Relaxed structures from a DFT study of an adlayer of Al(CH3) on Al-terminated Ni2Al3(10-11)

They can include metastable forms and reference structures, such as a clean host or a free molecule. Learned potentials proposed many of the starting structures, and made any amorphous part.

A slab (Al71C11H33Ni30), relaxed in rev-vdW-DF2 with the first 50 atoms held:
145
Lattice="11.7163 0 0 -5.5533 10.3166 0 0 0 27.5" pbc="T T F"
Al 5.361 1.13 6
Al 1.908 3.193 6
Al -1.546 5.256 6
Al 6.716 7.32 6
Al 3.262 9.383 6
Al 2.685 0.572 6.108
Al 8.154 1.882 6.054
Al -0.769 2.635 6.108
Al 4.7 3.946 6.054
Al 7.493 4.698 6.108
Al 1.246 6.009 6.054
Al 4.039 6.762 6.108
Al -2.208 8.072 6.054
Al 0.585 8.825 6.108
Al 6.055 10.136 6.054
Ni 9.837 0.777 7.418
Ni 6.383 2.841 7.418
Ni 2.929 4.904 7.418
Ni -0.524 6.967 7.418
Ni -3.978 9.031 7.418
Ni 7.162 0.221 7.528
Ni 3.708 2.284 7.528
Ni 0.254 4.348 7.528
Ni -3.2 6.411 7.528
Ni 5.063 8.474 7.528
Al 2.598 0.427 8.839
Al -0.856 2.49 8.839
Al 7.407 4.553 8.839
Al 3.953 6.617 8.839
Al 0.499 8.68 8.839
Al 5.391 1.179 8.892
Al 8.184 1.932 8.946
Al 1.937 3.243 8.892
Al 4.73 3.995 8.946
Al -1.517 5.306 8.892
Al 1.276 6.059 8.946
Al 6.746 7.369 8.892
Al -2.178 8.122 8.946
Al 3.292 9.433 8.892
Al 6.085 10.185 8.946
Ni 7.074 0.074 10.257
Ni 3.62 2.138 10.257
Ni 0.166 4.201 10.257
Ni -3.287 6.264 10.257
Ni 4.975 8.328 10.257
Ni 0.945 1.582 10.366
Ni 9.207 3.645 10.366
Ni 5.753 5.708 10.366
Ni 2.299 7.771 10.366
Ni -1.155 9.835 10.366
Al 2.624 0.455 11.711
Al 8.084 1.794 11.679
Al -0.841 2.518 11.7
Al 4.639 3.848 11.677
Al 7.438 4.593 11.729
Al 1.191 5.905 11.665
Al 3.981 6.662 11.731
Al -2.257 7.973 11.687
Al 0.515 8.731 11.725
Al 3.319 9.486 11.743
Al 5.996 10.035 11.666
Al 5.411 1.223 11.78
Al 1.966 3.289 11.76
Al -1.488 5.347 11.766
Al 6.779 7.417 11.758
Ni 0.864 1.431 13.063
Ni 9.141 3.499 13.132
Ni 5.671 5.566 13.113
Ni 2.199 7.624 13.088
Ni 9.866 0.85 13.179
Ni 6.425 2.918 13.181
Ni 2.977 4.982 13.168
Ni -0.474 7.043 13.166
Ni -3.933 9.095 13.201
Ni -1.244 9.714 13.153
Al -0.759 2.55 14.525
Al 1.91 3.196 14.49
Al -1.559 5.301 14.517
Al 6.657 7.326 14.507
Al 3.275 9.345 14.463
Al 2.595 0.542 14.566
Al 5.414 1.155 14.558
Al 8.118 1.814 14.608
Al 4.658 3.868 14.594
Al 7.417 4.587 14.601
Al 1.178 5.911 14.567
Al -2.228 8.008 14.602
Al 0.53 8.69 14.609
Al 6.002 10.069 14.551
Al 3.9 6.593 14.671
Al 7.199 0.052 16.436
Al 3.585 2.247 16.391
Al 0.236 4.197 16.377
Al -3.269 6.342 16.416
Al -4.02 9.179 16.433
Al 10.068 0.867 16.456
Al 9.118 3.532 16.51
Al 4.855 8.297 16.459
Al -1.217 9.765 16.515
Al 5.629 5.353 16.588
Al 1.904 7.395 16.636
C -2.492 6.563 18.232
C 10.671 1.128 18.338
H 0.043 1.236 18.254
C 0.578 4.117 18.325
H -2.004 7.539 18.269
C 7.35 0.457 18.379
C 3.549 2.482 18.355
H -1.723 5.799 18.381
C 4.556 8.074 18.425
C -4.176 9.409 18.406
C 8.666 3.636 18.453
H 1.57 4.537 18.516
C -1.007 9.643 18.499
H 6.718 1.331 18.596
H 3.279 3.515 18.598
H 7.946 4.436 18.633
C 5.588 5.115 18.563
C 1.551 7.177 18.581
H 3.982 7.164 18.602
H 1.895 0.02 18.683
H 8.38 0.705 18.651
H 0.578 3.08 18.676
H 0.489 6.918 18.711
H -0.279 8.862 18.739
H 6.499 9.522 18.691
H 2.821 1.817 18.84
H 10.275 2.037 18.79
H 4.537 2.284 18.791
H 8.209 2.695 18.773
H 5.902 4.086 18.787
H 3.978 8.911 18.836
H 4.904 0.27 18.918
H -0.145 4.687 18.923
H 4.565 5.24 18.945
H 10.461 0.295 19.016
H 2.142 6.351 19
H 5.492 7.977 18.983
H -3.751 8.577 18.975
H -1.941 9.398 19.006
H 1.468 9.951 19.016
H 9.54 3.83 19.088
H 6.239 5.807 19.115
H -3.212 6.492 19.059
H 1.775 8.066 19.18

A slab (Al71C11H33Ni30), relaxed in rev-vdW-DF2 with the first 50 atoms held:
145
Lattice="11.7163 0 0 -5.5533 10.3166 0 0 0 27.5" pbc="T T F"
Al 5.361 1.13 6
Al 1.908 3.193 6
Al -1.546 5.256 6
Al 6.716 7.32 6
Al 3.262 9.383 6
Al 2.685 0.572 6.108
Al 8.154 1.882 6.054
Al -0.769 2.635 6.108
Al 4.7 3.946 6.054
Al 7.493 4.698 6.108
Al 1.246 6.009 6.054
Al 4.039 6.762 6.108
Al -2.208 8.072 6.054
Al 0.585 8.825 6.108
Al 6.055 10.136 6.054
Ni 9.837 0.777 7.418
Ni 6.383 2.841 7.418
Ni 2.929 4.904 7.418
Ni -0.524 6.967 7.418
Ni -3.978 9.031 7.418
Ni 7.162 0.221 7.528
Ni 3.708 2.284 7.528
Ni 0.254 4.348 7.528
Ni -3.2 6.411 7.528
Ni 5.063 8.474 7.528
Al 2.598 0.427 8.839
Al -0.856 2.49 8.839
Al 7.407 4.553 8.839
Al 3.953 6.617 8.839
Al 0.499 8.68 8.839
Al 5.391 1.179 8.892
Al 8.184 1.932 8.946
Al 1.937 3.243 8.892
Al 4.73 3.995 8.946
Al -1.517 5.306 8.892
Al 1.276 6.059 8.946
Al 6.746 7.369 8.892
Al -2.178 8.122 8.946
Al 3.292 9.433 8.892
Al 6.085 10.185 8.946
Ni 7.074 0.074 10.257
Ni 3.62 2.138 10.257
Ni 0.166 4.201 10.257
Ni -3.287 6.264 10.257
Ni 4.975 8.328 10.257
Ni 0.945 1.582 10.366
Ni 9.207 3.645 10.366
Ni 5.753 5.708 10.366
Ni 2.299 7.771 10.366
Ni -1.155 9.835 10.366
Al 2.626 0.458 11.733
Al 8.092 1.787 11.667
Al -0.838 2.526 11.711
Al 1.966 3.293 11.739
Al 4.646 3.846 11.667
Al 7.429 4.591 11.736
Al 1.178 5.923 11.657
Al 3.976 6.649 11.711
Al -2.262 7.981 11.67
Al 0.513 8.719 11.732
Al 3.323 9.482 11.739
Al 6.011 10.035 11.657
Al 5.417 1.223 11.763
Al -1.491 5.355 11.767
Al 6.777 7.415 11.767
Ni 9.887 0.843 13.139
Ni 0.852 1.432 13.099
Ni 9.115 3.487 13.126
Ni 2.964 4.979 13.138
Ni 5.658 5.553 13.125
Ni 2.212 7.62 13.099
Ni 6.417 2.897 13.2
Ni -0.491 7.039 13.203
Ni -3.931 9.093 13.203
Ni -1.239 9.693 13.16
Al 5.366 1.137 14.518
Al 1.909 3.203 14.452
Al -1.556 5.223 14.52
Al 6.691 7.295 14.521
Al 3.269 9.39 14.452
Al 2.604 0.518 14.607
Al 8.183 1.835 14.623
Al -0.793 2.542 14.568
Al 4.643 3.948 14.62
Al 7.436 4.603 14.592
Al 1.235 5.958 14.585
Al 3.968 6.696 14.568
Al -2.25 8.001 14.596
Al 0.577 8.73 14.608
Al 6.016 10.101 14.585
Al 7.257 0.082 16.417
Al 3.54 2.299 16.414
Al 0.215 4.16 16.392
Al -3.327 6.194 16.429
Al 4.911 8.353 16.392
Al 6.432 2.929 16.506
Al -0.488 6.94 16.476
Al -4.021 9.046 16.477
Al -1.188 9.78 16.54
Al 10.059 0.954 16.576
Al 2.98 5.178 16.574
C 2.808 2.183 18.249
H 2.045 2.95 18.342
C -0.092 3.884 18.328
C 4.793 7.945 18.324
C 1.947 9.742 18.267
H 2.312 1.215 18.371
C 8.178 5.83 18.362
H 1.336 8.846 18.41
H 2.986 9.444 18.375
C 6.487 3.047 18.496
H -1.159 4.03 18.544
C -0.512 6.955 18.474
H 5.414 7.064 18.54
C -4.004 9.009 18.475
C -0.957 10.178 18.489
H 5.148 0.798 18.577
C 10.206 1.091 18.56
H 0.169 2.865 18.614
H 8.61 4.848 18.596
C 3.042 5.348 18.56
H 7.108 5.792 18.608
H 3.765 7.705 18.599
H -0.446 1.101 18.836
H 7.534 3.024 18.835
H 6.042 4.001 18.812
H 9.755 2.034 18.901
H 0.489 4.576 18.944
H 4.088 5.407 18.894
H -0.897 6.014 18.865
H 2.537 6.279 18.855
H 0.5 7.104 18.878
H -1.161 7.748 18.853
H 7.07 8.213 18.852
H -2.998 8.817 18.857
H 5.136 8.775 18.949
H -4.363 9.962 18.892
H 7.263 0.16 19.046
H 5.953 2.246 19.019
H 3.546 2.322 19.048
H -3.065 6.579 19.001
H -0.386 9.413 19.011
H -1.906 10.306 19.006
H 9.731 0.28 19.115
H 2.568 4.53 19.105

A slab (Al71C11H33Ni30), relaxed in rev-vdW-DF2 with the first 50 atoms held:
145
Lattice="11.7163 0 0 -5.5533 10.3166 0 0 0 27.5" pbc="T T F"
Al 5.361 1.13 6
Al 1.908 3.193 6
Al -1.546 5.256 6
Al 6.716 7.32 6
Al 3.262 9.383 6
Al 2.685 0.572 6.108
Al 8.154 1.882 6.054
Al -0.769 2.635 6.108
Al 4.7 3.946 6.054
Al 7.493 4.698 6.108
Al 1.246 6.009 6.054
Al 4.039 6.762 6.108
Al -2.208 8.072 6.054
Al 0.585 8.825 6.108
Al 6.055 10.136 6.054
Ni 9.837 0.777 7.418
Ni 6.383 2.841 7.418
Ni 2.929 4.904 7.418
Ni -0.524 6.967 7.418
Ni -3.978 9.031 7.418
Ni 7.162 0.221 7.528
Ni 3.708 2.284 7.528
Ni 0.254 4.348 7.528
Ni -3.2 6.411 7.528
Ni 5.063 8.474 7.528
Al 2.598 0.427 8.839
Al -0.856 2.49 8.839
Al 7.407 4.553 8.839
Al 3.953 6.617 8.839
Al 0.499 8.68 8.839
Al 5.391 1.179 8.892
Al 8.184 1.932 8.946
Al 1.937 3.243 8.892
Al 4.73 3.995 8.946
Al -1.517 5.306 8.892
Al 1.276 6.059 8.946
Al 6.746 7.369 8.892
Al -2.178 8.122 8.946
Al 3.292 9.433 8.892
Al 6.085 10.185 8.946
Ni 7.074 0.074 10.257
Ni 3.62 2.138 10.257
Ni 0.166 4.201 10.257
Ni -3.287 6.264 10.257
Ni 4.975 8.328 10.257
Ni 0.945 1.582 10.366
Ni 9.207 3.645 10.366
Ni 5.753 5.708 10.366
Ni 2.299 7.771 10.366
Ni -1.155 9.835 10.366
Al 2.623 0.474 11.723
Al 5.423 1.231 11.741
Al 8.105 1.775 11.672
Al -0.826 2.534 11.722
Al 4.634 3.85 11.693
Al 7.424 4.599 11.71
Al -1.486 5.358 11.741
Al 1.195 5.905 11.693
Al 3.967 6.64 11.714
Al -2.278 7.978 11.672
Al 0.53 8.717 11.71
Al 5.995 10.036 11.689
Al 1.969 3.296 11.766
Al 6.767 7.417 11.767
Al 3.324 9.475 11.767
Ni 0.865 1.449 13.124
Ni 9.114 3.508 13.079
Ni 5.667 5.575 13.126
Ni 2.224 7.633 13.126
Ni -1.231 9.688 13.079
Ni 9.888 0.86 13.18
Ni 6.436 2.916 13.157
Ni 2.97 4.969 13.248
Ni -0.483 7.049 13.157
Ni -3.929 9.115 13.181
Al 5.364 1.125 14.447
Al -1.552 5.257 14.447
Al 1.893 3.167 14.51
Al 6.746 7.35 14.513
Al 3.274 9.425 14.514
Al 2.63 0.391 14.645
Al 8.1 1.831 14.589
Al -0.902 2.503 14.641
Al 4.721 3.851 14.62
Al 7.427 4.566 14.594
Al 1.155 5.984 14.618
Al 4.003 6.7 14.565
Al -2.228 7.998 14.588
Al 0.5 8.705 14.593
Al 6.031 10.097 14.619
Al 7.056 0.175 16.368
Al 3.747 2.054 16.404
Al 0.037 4.277 16.4
Al 2.934 4.91 16.384
Al -3.195 6.299 16.37
Al 5.046 8.441 16.408
Al 5.74 5.601 16.55
Al 2.214 7.714 16.547
Al 0.835 1.408 16.58
Al 8.946 3.383 16.614
Al -1.257 9.468 16.616
C -0.222 4.965 18.239
C 7.373 0.495 18.291
C 4.433 2.118 18.261
C 2.684 4.496 18.322
H 0.382 5.873 18.346
C -3.097 6.714 18.3
C 5.292 8.848 18.328
H 5.156 1.319 18.391
H 4.968 3.065 18.392
H 2.11 3.572 18.409
H -1.262 5.253 18.352
H 8.445 0.379 18.499
H 7.09 1.518 18.543
C 5.716 5.641 18.55
H -3.726 7.591 18.508
C 2.271 7.738 18.547
H 6.366 8.939 18.539
C 0.788 1.351 18.576
C 8.818 3.275 18.603
H -2.072 6.965 18.572
C -1.275 9.264 18.601
H 4.824 9.816 18.55
H 3.631 4.345 18.834
H 2.134 5.277 18.841
H 1.3 0.441 18.925
H -0.26 1.298 18.907
H 9.262 2.329 18.945
H 7.757 3.271 18.895
H 4.709 5.847 18.922
H 8.286 5.884 18.928
H 6.367 6.42 18.948
H 2.923 6.947 18.928
H -0.796 8.309 18.862
H 2.661 8.683 18.926
H 1.261 10.127 18.936
H 3.662 2.024 19.036
H 0.037 4.258 19.036
H 6.049 4.677 18.965
H 1.266 7.593 18.973
H 4.867 8.095 18.996
H -2.316 9.227 18.956
H 1.249 2.204 19.088
H 9.305 4.083 19.153
H -0.765 10.048 19.166

A slab (Al72C12H36Ni30), relaxed in rev-vdW-DF2 with the first 50 atoms held:
150
Lattice="11.7163 0 0 -5.5533 10.3166 0 0 0 27.5" pbc="T T F"
Al 5.361 1.13 6
Al 1.908 3.193 6
Al -1.546 5.256 6
Al 6.716 7.32 6
Al 3.262 9.383 6
Al 2.685 0.572 6.108
Al 8.154 1.882 6.054
Al -0.769 2.635 6.108
Al 4.7 3.946 6.054
Al 7.493 4.698 6.108
Al 1.246 6.009 6.054
Al 4.039 6.762 6.108
Al -2.208 8.072 6.054
Al 0.585 8.825 6.108
Al 6.055 10.136 6.054
Ni 9.837 0.777 7.418
Ni 6.383 2.841 7.418
Ni 2.929 4.904 7.418
Ni -0.524 6.967 7.418
Ni -3.978 9.031 7.418
Ni 7.162 0.221 7.528
Ni 3.708 2.284 7.528
Ni 0.254 4.348 7.528
Ni -3.2 6.411 7.528
Ni 5.063 8.474 7.528
Al 2.598 0.427 8.839
Al -0.856 2.49 8.839
Al 7.407 4.553 8.839
Al 3.953 6.617 8.839
Al 0.499 8.68 8.839
Al 5.391 1.179 8.892
Al 8.184 1.932 8.946
Al 1.937 3.243 8.892
Al 4.73 3.995 8.946
Al -1.517 5.306 8.892
Al 1.276 6.059 8.946
Al 6.746 7.369 8.892
Al -2.178 8.122 8.946
Al 3.292 9.433 8.892
Al 6.085 10.185 8.946
Ni 7.074 0.074 10.257
Ni 3.62 2.138 10.257
Ni 0.166 4.201 10.257
Ni -3.287 6.264 10.257
Ni 4.975 8.328 10.257
Ni 0.945 1.582 10.366
Ni 9.207 3.645 10.366
Ni 5.753 5.708 10.366
Ni 2.299 7.771 10.366
Ni -1.155 9.835 10.366
Al 2.611 0.451 11.71
Al 8.086 1.791 11.654
Al -0.826 2.53 11.708
Al 4.641 3.85 11.69
Al 7.427 4.605 11.726
Al -1.479 5.361 11.723
Al 1.207 5.902 11.683
Al 3.97 6.652 11.735
Al -2.28 7.977 11.659
Al 0.525 8.71 11.693
Al 5.984 10.036 11.683
Al 5.416 1.233 11.751
Al 1.978 3.292 11.761
Al 6.77 7.421 11.773
Al 3.31 9.476 11.762
Ni 9.859 0.868 13.149
Ni 0.863 1.44 13.12
Ni 9.125 3.501 13.071
Ni 5.669 5.574 13.15
Ni -0.479 7.048 13.14
Ni -1.24 9.668 13.074
Ni 6.431 2.928 13.174
Ni 2.983 4.965 13.247
Ni 2.199 7.63 13.155
Ni -3.939 9.094 13.264
Al -1.557 5.258 14.407
Al 2.694 0.506 14.527
Al 5.364 1.123 14.453
Al 1.871 3.202 14.506
Al 6.745 7.292 14.526
Al 3.251 9.412 14.502
Al 8.095 1.805 14.555
Al -0.9 2.528 14.602
Al 1.147 5.963 14.608
Al 3.976 6.694 14.61
Al -2.187 7.964 14.587
Al 0.487 8.757 14.567
Al 5.962 10.134 14.591
Al 4.743 3.859 14.654
Al 7.462 4.511 14.659
Al 7.031 0.197 16.357
Al 3.751 2.027 16.383
Al -0.013 4.342 16.401
Al 2.972 4.843 16.428
Al -3.099 6.144 16.435
Al 4.942 8.519 16.408
Al -3.903 9.11 16.353
Al 0.83 1.527 16.522
Al 2.098 7.662 16.541
Al 5.717 5.698 16.561
Al 9.005 3.111 16.658
Al -0.846 8.259 16.88
C 4.677 9.353 18.187
H 5.285 10.261 18.212
H 4.231 0.487 18.324
C 6.849 0.48 18.309
C 3.921 1.534 18.291
C 0.058 4.881 18.308
C -3.829 9.098 18.344
H 3.631 9.655 18.255
C 3.209 4.446 18.38
C -3.088 5.765 18.396
H -0.249 5.93 18.363
H 6.542 1.52 18.453
C 0.548 1.793 18.487
C 5.71 6.106 18.524
C 2.247 7.586 18.535
C 8.939 2.728 18.612
H 4.244 4.141 18.559
H 7.957 4.926 18.585
H -0.513 1.991 18.665
H 2.573 3.615 18.686
H 1.063 4.812 18.718
H -2.094 5.476 18.727
H -3.315 8.216 18.712
H -3.254 9.97 18.67
H 2.982 1.635 18.842
H 9.207 1.677 18.778
H 4.681 2.127 18.811
H 4.707 6.385 18.849
H 6.385 6.934 18.758
H 3.268 7.331 18.826
H -4.818 9.139 18.802
H 0.534 10.157 18.758
H 7.783 0.33 18.858
H 1.099 2.649 18.886
H -0.596 4.283 18.948
H 1.572 6.822 18.931
C -0.886 8.245 18.881
H 7.916 2.871 18.987
H 2.992 5.303 19.022
H -3.434 6.584 19.027
H 2.012 8.544 19.006
H 0.827 0.913 19.075
H 6.013 5.232 19.12
H 4.915 8.736 19.061
H 9.594 3.35 19.23
H -1.485 7.405 19.251
H 0.11 8.157 19.318
H -1.349 9.158 19.272

A slab (Al72C12H36Ni30), relaxed in rev-vdW-DF2 with the first 50 atoms held:
150
Lattice="11.7163 0 0 -5.5533 10.3166 0 0 0 27.5" pbc="T T F"
Al 5.361 1.13 6
Al 1.908 3.193 6
Al -1.546 5.256 6
Al 6.716 7.32 6
Al 3.262 9.383 6
Al 2.685 0.572 6.108
Al 8.154 1.882 6.054
Al -0.769 2.635 6.108
Al 4.7 3.946 6.054
Al 7.493 4.698 6.108
Al 1.246 6.009 6.054
Al 4.039 6.762 6.108
Al -2.208 8.072 6.054
Al 0.585 8.825 6.108
Al 6.055 10.136 6.054
Ni 9.837 0.777 7.418
Ni 6.383 2.841 7.418
Ni 2.929 4.904 7.418
Ni -0.524 6.967 7.418
Ni -3.978 9.031 7.418
Ni 7.162 0.221 7.528
Ni 3.708 2.284 7.528
Ni 0.254 4.348 7.528
Ni -3.2 6.411 7.528
Ni 5.063 8.474 7.528
Al 2.598 0.427 8.839
Al -0.856 2.49 8.839
Al 7.407 4.553 8.839
Al 3.953 6.617 8.839
Al 0.499 8.68 8.839
Al 5.391 1.179 8.892
Al 8.184 1.932 8.946
Al 1.937 3.243 8.892
Al 4.73 3.995 8.946
Al -1.517 5.306 8.892
Al 1.276 6.059 8.946
Al 6.746 7.369 8.892
Al -2.178 8.122 8.946
Al 3.292 9.433 8.892
Al 6.085 10.185 8.946
Ni 7.074 0.074 10.257
Ni 3.62 2.138 10.257
Ni 0.166 4.201 10.257
Ni -3.287 6.264 10.257
Ni 4.975 8.328 10.257
Ni 0.945 1.582 10.366
Ni 9.207 3.645 10.366
Ni 5.753 5.708 10.366
Ni 2.299 7.771 10.366
Ni -1.155 9.835 10.366
Al 2.611 0.452 11.71
Al 8.087 1.791 11.654
Al -0.826 2.53 11.708
Al 4.641 3.851 11.69
Al 7.427 4.606 11.726
Al -1.479 5.361 11.723
Al 1.207 5.902 11.683
Al 3.971 6.652 11.734
Al -2.279 7.977 11.659
Al 0.526 8.71 11.693
Al 5.984 10.037 11.683
Al 5.416 1.233 11.75
Al 1.979 3.292 11.761
Al 6.771 7.422 11.773
Al 3.31 9.476 11.762
Ni 9.86 0.868 13.149
Ni 0.864 1.441 13.12
Ni 9.125 3.502 13.07
Ni 5.67 5.575 13.149
Ni -0.477 7.049 13.14
Ni -1.239 9.668 13.074
Ni 6.431 2.929 13.174
Ni 2.984 4.966 13.247
Ni 2.201 7.631 13.155
Ni -3.938 9.094 13.264
Al -1.556 5.258 14.407
Al 2.695 0.506 14.528
Al 5.366 1.123 14.452
Al 1.872 3.203 14.505
Al 6.745 7.294 14.526
Al 3.252 9.414 14.503
Al 8.096 1.806 14.555
Al -0.898 2.529 14.601
Al 1.15 5.965 14.608
Al 3.978 6.695 14.61
Al -2.186 7.965 14.587
Al 0.489 8.757 14.567
Al 5.964 10.134 14.591
Al 4.743 3.861 14.653
Al 7.461 4.513 14.658
Al 7.033 0.199 16.357
Al 3.752 2.029 16.383
Al -0.009 4.341 16.399
Al 2.974 4.845 16.427
Al -3.099 6.147 16.434
Al 4.943 8.519 16.409
Al -3.901 9.11 16.355
Al 0.83 1.528 16.522
Al 2.099 7.663 16.542
Al 5.719 5.698 16.561
Al 9.007 3.117 16.654
Al -0.849 8.281 16.88
C 4.682 9.354 18.187
H 5.291 10.261 18.212
H 4.236 0.496 18.329
C 6.855 0.485 18.309
C 3.926 1.542 18.292
C 0.057 4.89 18.303
C -3.825 9.105 18.346
H 3.636 9.657 18.257
C 3.208 4.452 18.379
C -3.087 5.773 18.395
H -0.25 5.94 18.35
H 6.548 1.526 18.451
C 0.55 1.799 18.487
C 5.711 6.107 18.524
C 2.248 7.591 18.537
C 8.944 2.734 18.608
H 4.242 4.146 18.561
H 7.961 4.932 18.587
H -0.512 1.993 18.666
H 2.57 3.622 18.686
H 1.061 4.825 18.715
H -2.093 5.487 18.73
H -3.309 8.227 18.718
H -3.253 9.98 18.667
H 2.989 1.645 18.846
H 9.212 1.683 18.772
H 4.689 2.137 18.807
H 4.707 6.385 18.849
H 6.384 6.936 18.757
H 3.269 7.336 18.829
H -4.814 9.145 18.805
H 0.541 10.164 18.762
H 7.79 0.336 18.856
H 1.097 2.66 18.881
H -0.597 4.295 18.944
H 1.572 6.829 18.936
C -0.885 8.256 18.882
H 7.921 2.877 18.985
H 2.99 5.31 19.02
H -3.438 6.593 19.022
H 2.014 8.551 19.006
H 0.834 0.923 19.078
H 6.015 5.234 19.121
H 4.921 8.735 19.061
H 9.6 3.355 19.226
H -1.483 7.415 19.248
H 0.112 8.165 19.315
H -1.346 9.168 19.279

A slab (Al72C12H36Ni30), relaxed in rev-vdW-DF2 with the first 50 atoms held:
150
Lattice="11.7163 0 0 -5.5533 10.3166 0 0 0 27.5" pbc="T T F"
Al 5.361 1.13 6
Al 1.908 3.193 6
Al -1.546 5.256 6
Al 6.716 7.32 6
Al 3.262 9.383 6
Al 2.685 0.572 6.108
Al 8.154 1.882 6.054
Al -0.769 2.635 6.108
Al 4.7 3.946 6.054
Al 7.493 4.698 6.108
Al 1.246 6.009 6.054
Al 4.039 6.762 6.108
Al -2.208 8.072 6.054
Al 0.585 8.825 6.108
Al 6.055 10.136 6.054
Ni 9.837 0.777 7.418
Ni 6.383 2.841 7.418
Ni 2.929 4.904 7.418
Ni -0.524 6.967 7.418
Ni -3.978 9.031 7.418
Ni 7.162 0.221 7.528
Ni 3.708 2.284 7.528
Ni 0.254 4.348 7.528
Ni -3.2 6.411 7.528
Ni 5.063 8.474 7.528
Al 2.598 0.427 8.839
Al -0.856 2.49 8.839
Al 7.407 4.553 8.839
Al 3.953 6.617 8.839
Al 0.499 8.68 8.839
Al 5.391 1.179 8.892
Al 8.184 1.932 8.946
Al 1.937 3.243 8.892
Al 4.73 3.995 8.946
Al -1.517 5.306 8.892
Al 1.276 6.059 8.946
Al 6.746 7.369 8.892
Al -2.178 8.122 8.946
Al 3.292 9.433 8.892
Al 6.085 10.185 8.946
Ni 7.074 0.074 10.257
Ni 3.62 2.138 10.257
Ni 0.166 4.201 10.257
Ni -3.287 6.264 10.257
Ni 4.975 8.328 10.257
Ni 0.945 1.582 10.366
Ni 9.207 3.645 10.366
Ni 5.753 5.708 10.366
Ni 2.299 7.771 10.366
Ni -1.155 9.835 10.366
Al 2.634 0.469 11.726
Al 8.101 1.772 11.683
Al -0.834 2.535 11.708
Al 1.968 3.302 11.722
Al 4.651 3.837 11.659
Al 7.423 4.576 11.71
Al 1.171 5.923 11.683
Al 3.966 6.654 11.693
Al -2.263 7.975 11.69
Al 0.522 8.712 11.735
Al 6.007 10.032 11.654
Al 5.425 1.226 11.773
Al -1.493 5.366 11.761
Al 6.781 7.416 11.75
Al 3.322 9.469 11.762
Ni 9.907 0.839 13.149
Ni 0.858 1.441 13.071
Ni 9.122 3.506 13.12
Ni 2.98 4.983 13.14
Ni 5.647 5.554 13.074
Ni -1.232 9.697 13.15
Ni -0.496 7.043 13.247
Ni 2.222 7.616 13.155
Ni -3.923 9.113 13.174
Ni 6.421 2.905 13.264
Al 1.914 3.184 14.407
Al 5.324 1.141 14.525
Al 7.432 4.675 14.527
Al -1.521 5.228 14.506
Al 6.708 7.319 14.453
Al 3.294 9.387 14.502
Al 8.197 1.8 14.591
Al -0.801 2.469 14.602
Al 4.595 3.912 14.587
Al 1.254 5.9 14.608
Al 4.026 6.642 14.568
Al 0.557 8.737 14.61
Al 6.015 10.047 14.555
Al 2.535 0.455 14.659
Al -2.303 8.069 14.654
Al 7.258 0.135 16.408
Al 3.425 2.245 16.435
Al 6.418 2.944 16.351
Al 0.376 4.11 16.4
Al 8.27 6.327 16.383
Al -0.598 6.976 16.428
Al 5.104 8.348 16.357
Al 9.214 3.517 16.522
Al 2.299 7.542 16.541
Al -1.147 9.797 16.56
Al 0.57 1.15 16.658
Al 4.219 5.231 16.881
C 8.117 0.296 18.187
H 8.63 1.261 18.213
C 6.372 3.001 18.342
C 0.818 4.426 18.308
H 6.686 6.019 18.324
C 7.755 6.242 18.291
C 5.438 8.321 18.309
H 3.324 9.833 18.255
C 3.084 2.072 18.396
H 1.888 4.652 18.362
C -1.059 6.995 18.38
C 9.58 3.395 18.488
C 2.162 7.634 18.537
H 6.499 8.542 18.454
C -0.783 9.983 18.523
C 0.261 0.911 18.611
H 2.663 1.082 18.582
H -1.819 7.761 18.56
H 10.255 2.553 18.667
H 2.356 2.809 18.727
H 5.351 3.028 18.711
H 6.861 3.922 18.669
H 0.283 5.279 18.719
H -1.488 6.04 18.686
H 10.924 0.648 18.774
H 5.18 0.653 18.757
H 6.881 2.151 18.799
H 8.289 5.463 18.842
H -3.8 7.193 18.811
H 5.235 7.347 18.757
H 1.455 8.412 18.83
H -0.062 9.231 18.847
H 0.601 3.566 18.946
H -1.64 4.285 18.886
C 4.228 5.186 18.883
H 1.81 6.677 18.931
H 4.863 9.071 18.858
H 0.871 0.077 18.987
H 3.968 2.155 19.028
H -0.201 7.21 19.022
H 3.118 7.879 19.007
H 7.46 0.213 19.061
H 8.673 3.228 19.075
H -1.695 9.835 19.12
H 0.497 1.781 19.23
H 3.775 4.26 19.252
H 5.252 5.214 19.274
H 3.676 6.02 19.321
